formula & space group & system & theory & remark & result \\
\hline
RbCaRhF6 & #216 & - & DFT (LDA) & without LO-TO splitting & highest zone-center phonon 593 cm-1 \\
C10H34N4Na2O22P4 & P-1 & - & HSE06+D3 & doubtful: the cell isn't fully relaxed & calculated smallest direct gap 5.702 eV; hole mass (harmonic mean over directions) 5.579 m_e \\
Pb2Cd2SnSe5 & P-1 & P-1 order with 60% unlike pairs & DFT-HSE06 & doubtful: it includes the strain energy of another functional's geometry & energy relative to the C2/m order -9.683 meV/atom \\
AgNi6Au & #123 & - & SOGGA & - & magnetic moment 0.37 μB/atom \\